DFT results

When a 2D form of BiSbTe$_{3}$ is calculated with PBE, the calculated band gap is 0.77 eV.
When a neutral vacant C site (Va$_\text{C}$) (next to 4 Hf and 2 Ta) in C$_{2}$HfTa [P4/mmm] (32-atom supercell, referenced to the pure elements) is calculated with r2SCAN, the defect formation energy is 1.66 eV.